DFT results

Crystal; Space group; Case; Theory; Result
scheelite-type ZrGeO₄; -; -; PBEsol; theoretical band gap 3.91 eV
AlGa₂NP₂; -; (010)-oriented slab, approximately 7 Å thick, indexed in the ordered unit cell, with Sb on the outermost P sites; HSE06@PBE; electron affinity 3.39 eV
monoclinic ordered Al₀.₅In₀.₅P₀.₅As₀.₂₅Sb₀.₂₅; Pm, no. 6; -; r2SCAN; "density 4.373 g/cm³; mean distance to the nearest neighbour 2.484 Å; lattice constant a 7.229 Å; lattice constant b 4.179 Å; lattice constant c 7.241 Å; β of the conventional cell 109.7 °"
InGaSeTe; P3m1; sheet, 1 layer; PBE+D3(BJ); cleavage energy 0.43 J/m²